Simulation summary

Crystal & Symmetry & System & Method & Remark & Result \\
\hline
zircon-type ZrSiO$_4$ & - & La$_{Zr}$–N$_{O}$ complex, charge state +1, total spin 1/2, approximate point group C1 & DD-PBE0 on HSE06 geometries & a lower, rearranged state exists & combined contribution of all lanthanum atoms to the net spin magnetisation 0.02 electrons; combined contribution of all nitrogen atoms to the net spin magnetisation 0.68 electrons; combined contribution of all oxygen atoms to the net spin magnetisation 0.29 electrons; combined contribution of all silicon atoms to the net spin magnetisation 0.01 electrons; combined contribution of all zirconium atoms to the net spin magnetisation 0.01 electrons \\
hexagonal lanthana & P$\bar{3}$m1, #164 & Ni$_{La}$ defect, charge state -1, S = 1, approximately C_3v symmetry & HSE & - & combined contribution of all lanthanum atoms to the net spin magnetisation 0.01 electrons; combined contribution of all nickel atoms to the net spin magnetisation 1.78 electrons; combined contribution of all oxygen atoms to the net spin magnetisation 0.21 electrons \\